Simulation summary

Within r2SCAN+rVV10, Sr5Ti4O13:La,Na (RP structure, 1 La_Sr and 1 Na_Sr per 2 f.u.) (most stable of the configurations tested, unstressed, P1 space group) (remark: not checked against measurements) is found to have a proportion of the valence band edge derived from oxygen states of 0.98 and a Ti character of the CBM of 0.95.
Within r2SCAN+rVV10, perovskite SrTiO3 with 4 Ba for Sr and 4 Zr for Ti in 8 formula units (one quasi-random cell, stress-free, space group P1) (remark: not checked against measurements) is found to have a proportion of the valence band edge derived from oxygen states of 0.97, a Ti character of the CBM of 0.81, a Zr character of the CBM of 0.09 and an O character of the CBM of 0.08.